r²SCAN+rVV10 run on NiSe5Te (#71) finished: crystal density = 6.23 g/cm^3, formation energy with respect to competing phases = 174 meV per atom, cohesive energy E_c = 2.97 eV per atom, N(E_F) = 0.37 per eV per atom
PBEsol run on TiCoPd2 (P4mm), (001) surface finished: specific surface energy = 2.08 J m⁻²
r2SCAN run on Co4Fe3(105) surface (#139) finished: specific surface energy = 2.84 J m⁻²
r²SCAN+rVV10 run on NbSe3V2 (#63) finished: calculated band gap = 0.63 eV